Computed values

RaGa₄O₇ in P6₃/m, hexagonal / DFT-HSE06 / calculated band gap: 4.7 eV
LaAcCoAlO₆ in P4/nmm, tetragonal / DFT-r2SCAN / calculated least direct gap: 1.62 eV
La₈In in I4/mmm, tetragonal / DFT-r2SCAN / largest atomic moment: 0.39 μB / magnetisation: 0.01 T / size of the spin polarisation at Fermi level: 14 % / lead of parallel spins over the best other order: -22 meV per magnetic atom
AgZrS₂ in R3m, rhombohedral, no spin / DFT-r2SCAN / calculated band gap: 0.0 eV